r2SCAN meta-GGA gives LiGe3SbTe5 (Cm, #8) a bulk modulus B0 of 29 GPa.
r2SCAN+U predicts that Mn2FeTaO6 (R3, #146) (remark: without LO-TO splitting) has a highest phonon wavenumber at q = 0 (without LO–TO splitting) of 738 cm-1.
r2SCAN meta-GGA gives magnesium gallium sulfide (R-3m, #166) (temperature: 300, carriers: electrons, doping: 19) an AMSET n-type PF_best/PF_worst at 300 K and the optimal doping for the best axis of 1.9, a ZT at optimal n-type doping (T = 300 K, assumed κL) of 0.12, an electron deformation potential of 5.4 eV and an AMSET input high-frequency relative permittivity of 5.2.
anisotropic Eliashberg theory in r2SCAN gives InZr3N2 (P63/mmc, #194) a r2SCAN superconducting critical temperature from the anisotropic Eliashberg equations with any spin–orbit coupling (SOC) correction applied of 7.3 K.
DD-RSH-CAM with spin-orbit coupling gives monazite-type thorium(IV) silicate a computed lowest direct band-to-band transition energy minus band gap in DD-RSH-CAM of 0.17 eV.
r2SCAN, with independent particles gives Hf6ON2 (P-31m, #162) a film extinction coefficient at 248 nm of 1.83 and a real part of the film's complex refractive index at 248 nm of 2.22.
r2SCAN meta-GGA gives NaCa2OsO6 (P21/c, #14) (remark: the magnetic order is undecided) a magnetization M of 0.1 μB per atom.
DFT (PBEsol) gives CdSnSb2 (I-42d, #122) a bulk modulus B0 of 43 GPa.
r2SCAN+rVV10 gives the (311) surface of zinc-blende GaAs (F-43m) a surface energy σ of 1.0 J/m². Experimentally, GaAs (F-43m) has a surface energy of 0.87 J/m² ((110) face, fracture energy, fracture experiments).
a photodiode's simulation (drift-diffusion, with HSE06's gap and carriers and r2SCAN+rVV10's spectrum) gives barium tritelluride (P-421m, #113) (remark: for evenly absorbed light, since the calculation absorbs none) a PD bandwidth of 0.88 GHz and a saturation current density J_sat of 272.4 A/cm².
HSEsol predicts that M'-lutetium orthotantalate has a computed minimum vertical gap between the valence and conduction bands of 6.11 eV, a computed band gap including spin-orbit coupling of 5.71 eV, a volumetric mass density of 10.00 g/cm^3 and a ΔE vs. competing phases of -64 meV atom⁻¹. In the lab, LuTaO4 (phase not stated) shows a density of 9.75 g/cm³.
r2SCAN meta-GGA gives Sr5Ag2O8 (101) (I4/mmm, #139) a surface energy σ of 0.8 J/m².
r2SCAN+rVV10 with the gap of HSE06, with independent particles gives Zn2VO4 (Imma, #74) a film extinction coefficient at 365 nm of 0.12 and a real part of the film's complex refractive index at 365 nm of 2.35.
Boltzmann equation in r2SCAN predicts that spinel magnesium indate has a ratio of coherence conductivity κc to total lattice thermal conductivity κL at 300 K (BTE with the r2SCAN functional) of 2.00 %, a κph anisotropy ratio (max/min, 300 K, r2SCAN-BTE) of 1.00, a minimum principal component of κph(300 K) from the BTE at the r²SCAN level of 24.61 W/mK, a mean fractional phonon linewidth at T = 300 K from r²SCAN Boltzmann transport calculations of 1.20 %, an average κL at 300 K (BTE, r2SCAN) of 24.61 W/mK and a mean phonon thermal conductivity κph at 300 K and 20 nm grain size calculated with the r2SCAN functional of 4.5 W/mK.
r2SCAN+rVV10 gives magnesium orthotellurate (R-3, #148) a volumetric mass density of 4.50 g/cm^3, a ΔE vs. competing phases of -46 meV atom⁻¹ and an E_coh of 4.90 eV atom⁻¹. When it is measured, the density is 4.47 g/cm³ (rhombohedral Mg3TeO6 type, X-ray density).
r2SCAN meta-GGA predicts that NiAs-type IrSn (P63/mmc) has a bulk modulus B0 of 173 GPa.